First-principles data

PBEsol on HSE06 geometries run on SiO2/Si(001) interface, P on Si's site with added H (charge +2; 2.7 Å into the Si from the interface; nearest its centre are H at 2.0 Å, P at 2.0 Å and Si at 2.0 Å) in a stack (remark: atoms' shifts narrowly missed their lab check; one small model of the interface) finished: initial-state Si 2p binding-energy shift caused by the defect (one atom 3.1 Å from the defect's centre) = 1.13 eV, initial-state Si 2p binding-energy shift caused by the defect (one atom 3.2 Å from the defect's centre) = 0.75 eV, initial-state O 1s binding-energy shift caused by the defect (one atom 3.5 Å from the defect's centre) = 1.18 eV, initial-state Si 2p binding-energy shift caused by the defect (one atom 3.6 Å from the defect's centre) = 0.66 eV, initial-state Si 2p binding-energy shift caused by the defect (one atom 3.7 Å from the defect's centre) = 0.85 eV, initial-state Si 2p binding-energy shift caused by the defect (one atom 4.1 Å from the defect's centre) = 0.69 eV